## Me-amd adsorbed on Ru(10-15) precovered with 23.6 B per nm², 1.69 nm² cell, Me-amd: N,N'-dimethylacetamidinate
rev-vdW-DF2 results
remark: this method missed its lab check on clean surfaces; the search may have missed a lower arrangement of the layer; the clean surface's cell may differ in width
ΔΔE_ads vs. clean surface (positive = weaker binding): -0.77 eV